DFT results

At the PBEsol level, AlGaS3 (space group C2/m) shows a calculated widest band gap in the vicinity of the Fermi level of 1.238 eV and a calculated highest occupied to lowest unoccupied eigenvalue gap of 1.238 eV.

According to PBE+D3(BJ), a sheet of 2H-WSSe (space group P63mc) (3 layers) has an energy of cleavage of 0.66 J m-2.

According to PBEsol, As_S in a sheet of Cu2WS4 (copper tungsten sulfide) (with 12.5% arsenic) (remark: doubtful) has an ionization energy of 5.47 eV.

According to PBEsol, the (001) surface of CrB-type niobium monoboride (space group Cmcm) (6.3 Å thin film) has an average nearest-neighbor distance of 2.041 angstrom, a distance between the top and bottom atomic planes of the slab of 4.604 angstrom and a min. internuclear distance of 1.770 angstrom.

At the HSE06 level, YScAlN3 (space group P3m1) shows a calculated widest band gap in the vicinity of the Fermi level of 1.371 eV and a calculated highest occupied to lowest unoccupied eigenvalue gap of 1.371 eV.

At the LDA level, the (010) surface of Sn2CuPt (space group Pnnm) (14.1 Å thin film) (remark: doubtful: it includes the strain energy of another functional's geometry) shows an E_surf of 1.15 J m-2.

According to PBE, neutral Ga_In in GaInNSb (space group R3m) (28-atom cell, chemical potentials of the pure elements) (remark: doubtful: it includes the strain energy of another functional's geometry) has a ΔE_f of -0.09 eV.

At the PBE level, the (0001) surface of dhcp cobalt metal (9.9 Å thin film) shows a total magnetic moment per atom of 1.69 μB/atom.

At the r2SCAN+rVV10 level, Cd2ZnMg4O7 (space group Cm) shows a conduction-band effective mass of 0.28 mₑ.

At the PBEsol level, the (100) surface of Fe2LaAsN (space group Cmcm) (5.8 Å thin film) (remark: doubtful) shows an average nearest-neighbor distance of 2.032 angstrom, a distance between the top and bottom atomic planes of the slab of 3.933 angstrom and a min. internuclear distance of 1.700 angstrom.

At the PBEsol level, ferroelectric lithium metaniobate shows a directionally averaged hole effective mass (harmonic mean) of 1.838 mₑ.

According to MACE-MPA-0 (machine-learned potential), FeMnS2O8 (space group C2/m) has a polycrystalline shear wave velocity of 2.971 km s⁻¹ and a θ_D^el of 421.8 K.

At the LDA level, the (110) surface of GaP (gallium monophosphide) (5.8 Å thin film) shows an E_surf of 1.06 J m-2. Experimentally, it has a surface energy of 1.9 J/m² (zinc-blende, (110) face).

According to GFN1-xTB (tight binding), Ti3CN2 (space group P-3m1) has an elastic constant C44 of 108.9 GPa.

According to MS2, GaAl3Sb4 (space group P-43m) (remark: doubtful: it includes the strain energy of another functional's geometry) has a formation energy per atom of -0.20 eV/atom.

At the SevenNet-l3i5 (machine-learned potential) level, the (100) surface of CaFe2PAs (space group I4mm) (5.8 Å film) shows an E_surf of 1.26 J m-2.

At the PBEsol level, neutral V_Ge in A15 triniobium germanide (32-atom host supercell) shows an average nearest-neighbor outward relaxation at the defect site of 0.019 angstrom and a largest displacement magnitude among host-lattice atoms of 0.021 angstrom.

At the r2SCAN level, the (100) surface of KAuS (space group Cmcm) (15.7 Å film) shows an ionization energy of 4.49 eV.

At the r2SCAN level, the (0001) surface of SiGe (space group P-6m2) (19.4 Å film with H-terminated surfaces) shows an ionization energy of 4.41 eV.

At the PBE+D3(BJ) level, a neutral As vacancy in B5N2P2As (space group Cm) (40-atom cell, from the pure elements) (remark: doubtful: it includes the strain energy of another functional's geometry) shows a ΔE_f of 3.12 eV.

According to PBE+D4, the (110) surface of rock-salt aluminium nitride (17.2 Å thin film) (remark: doubtful: it includes the strain energy of another functional's geometry) has an E_surf of 3.75 J m-2.

According to PBE+D4, the (0001) surface of covellite copper(II) sulphide (space group P6_3/mmc) (13.5 Å thin film) has an electron work function of 3.66 eV.

According to SevenNet-0 (machine-learned potential), PdSeS (space group P2_13) has an isotropic shear modulus μ (Hill approximation) of 7.12 GPa, a Young's modulus (Voigt–Reuss–Hill average) of 20.73 GPa, a highest Γ-point phonon frequency of the simulation cell of 233.5 1/cm, a Voigt-Reuss-Hill Poisson ratio ν_VRH of 0.457, a v_L (polycrystal) of 3.738 km s⁻¹ and a polycrystalline shear wave velocity of 1.053 km s⁻¹.

At the PBE level, a neutral Li interstitial in GeSi2O6 (space group C2) (36-atom cell) shows a largest displacement magnitude among host-lattice atoms of 0.564 angstrom.